DFT results

We ran r²SCAN+rVV10//rev-vdW-DF2 on the reaction NiCp2* → Ni(cyclo[CCHCHCHCH])(Cp)* + H* on Ni/Si-terminated NiSi(010) (axes b < a < c) (remark: the same calculation in rev-vdW-DF2 missed its lab check) and found that its transition-state energy relative to the adsorbed reactant is 0.93 eV and its transition-state energy referenced to the vapour-phase reactant is -1.14 eV. When HCO(ads) → CH(ads) + O(ads) on the Ir(100) surface is calculated with r²SCAN+rVV10//rev-vdW-DF2 (remark: the same calculation in rev-vdW-DF2 missed its lab check), the transition-state energy relative to the adsorbed reactant is 0.68 eV. When Si2H6* dissociation into SiH3SiH2* and H* on Si-terminated Mo3Si(110) with 5.9 preadsorbed I atoms per nm² (A = 1.35 nm²) is calculated with r²SCAN+rVV10//rev-vdW-DF2 (remark: the same calculation in rev-vdW-DF2 missed its lab check on clean surfaces' barriers; it may split as it lands; getting through the layer probably has a higher barrier), the transition-state energy relative to the adsorbed reactant is 0.40 eV. When the reaction Al(N(CH3)2)(iPr-amd)* → Al(iPr-amd)* + N(CH3)2* on Al/Cu-terminated θ-CuAl2(101) (iPr-amd: N,N'-diisopropylacetamidinate) is calculated with rev-vdW-DF2 (remark: this method missed its lab check), the transition-state energy relative to the adsorbed reactant is 0.79 eV. When SiH3N(CH3)2* dissociation into SiH2N(CH3)2* and H* on Si-terminated NbSi2(10-12) with 6.5 preadsorbed Br atoms per nm² (A = 1.53 nm²) is calculated with RPBE//rev-vdW-DF2 (remark: the surface itself rearranges; the layer rearranges into a higher form than its reference, and a lower one may exist; getting through the layer probably has a higher barrier; the reactant is unbound in this method, so this means little), the transition-state energy relative to the adsorbed reactant is 1.69 eV. We ran rev-vdW-DF2 on the reaction Sc(acac)2* → Sc(CH3C(O)CHC(CH2)O)(acac)* + H* on Sc/Si-terminated ScSi(010) (axes c < a < b) (acac: acetylacetonate) (remark: this method missed its lab check) and found that its transition-state energy relative to the adsorbed reactant is 0.81 eV. We ran rev-vdW-DF2 on the reaction RuCl2(CO)3* → RuCl2(CO)2* + CO* on Ru/Si-terminated CsCl-type RuSi(110) precovered with 16.5 Ru per nm² (A = 0.97 nm²) (remark: this method missed its lab check on clean surfaces' barriers; the program warned about an electronic state; an adsorbed state may be short-lived; it may split as it lands; the surface itself rearranges) and found that its transition-state energy relative to the adsorbed reactant is 0.37 eV. We ran optB88-vdW//rev-vdW-DF2 on the reaction AlH(iPr-amd)* → Al(iPr-amd)* + H* on Al-terminated Ni2Al3(10-11) (iPr-amd: N,N'-diisopropylacetamidinate) (remark: the same calculation in rev-vdW-DF2 missed its lab check) and found that its transition-state energy relative to the adsorbed reactant is 0.86 eV. We ran RPBE//rev-vdW-DF2 on the reaction Rh(acac)3* → Rh(CH3C(O)CHC(CH2)O)(acac)2* + H* on Rh(111) precovered with 15.9 Zn per nm² (1.57 nm² cell, acac: acetylacetonate) (remark: the reactant is unbound in this method, so this means little) and found that its transition-state energy relative to the adsorbed reactant is 3.26 eV. We ran r²SCAN+rVV10//rev-vdW-DF2 on the bond-breaking step HCOOH* → HCOO* + hydrogen adatom on molybdenum (110) with a preadsorbed N(CH3)2 density of 2.7 nm⁻² (A = 1.12 nm²) (remark: the same calculation in rev-vdW-DF2 missed its lab check on clean surfaces' barriers) and found that its transition-state energy relative to the adsorbed reactant is 0.36 eV, its reverse activation energy relative to the separately adsorbed products is 1.88 eV and its change in apparent activation energy relative to the clean surface, both measured from the gas phase is -0.15 eV. We ran r²SCAN+rVV10//rev-vdW-DF2 on the dissociation of adsorbed CH3C into adsorbed CH2C and H on the Co/Si-terminated CoSi2(110) surface (remark: the same calculation in rev-vdW-DF2 missed its lab check) and found that its transition-state energy relative to the adsorbed reactant is 0.99 eV. When the reaction Ir(C2H4)2(Cp)* → Ir(C2H4)(Cp)* + C2H4* on Si-terminated IrSi(011) (axes b < a < c) is calculated with r²SCAN+rVV10//rev-vdW-DF2 (remark: the same calculation in rev-vdW-DF2 missed its lab check; the saddle has no imaginary mode on a rigid slab), the transition-state energy relative to the adsorbed reactant is 0.90 eV and the transition-state energy referenced to the vapour-phase reactant is -1.33 eV. When Ni(PF3)4* ⟶ Ni(PF3)3* + PF3* on Al/Ni-terminated NiAl(110) with a CH3 areal density of 2.4 per nm² (A = 1.64 nm²) is calculated with RPBE//rev-vdW-DF2 (remark: the reactant is unbound in this method, so this means little), the transition-state energy relative to the adsorbed reactant is 1.57 eV. We ran r²SCAN+rVV10//rev-vdW-DF2 on the reaction Cu(hfac)(cod)* → Cu(CF3C(O)CC(CF3)O)(cod)* + H* on Al/Cu-terminated η2-CuAl(001) (axes b < c < a) (cod: 1,5-cyclooctadiene, hfac: hexafluoroacetylacetonate) (remark: the same calculation in rev-vdW-DF2 missed its lab check; an adsorbed state has a lower form, perhaps behind a barrier; it probably has a faster way to split) and found that its transition-state energy relative to the adsorbed reactant is 2.48 eV. We ran optB88-vdW//rev-vdW-DF2 on the reaction NiCp(NO)* → Ni(cyclo[CCHCHCHCH])(NO)* + H* on Si-terminated NiSi2(111) precovered with 7.8 Cl per nm² (A = 1.15 nm²) (remark: the same calculation in rev-vdW-DF2 missed its lab check on clean surfaces' barriers; an adsorbed state may be short-lived; the surface itself rearranges; the layer rearranges into a higher form than its reference, and a lower one may exist) and found that its transition-state energy relative to the adsorbed reactant is 2.35 eV. When the dissociation of adsorbed Al(CH3)3F into adsorbed Al(CH3)3 and F on the Al/Ru-terminated RuAl(110) surface is calculated with rev-vdW-DF2 (remark: this method missed its lab check; a bond is so stretched that an adsorbate may be little more than its pieces; only an estimate, as no saddle converged), the transition-state energy relative to the adsorbed reactant is 0.27 eV.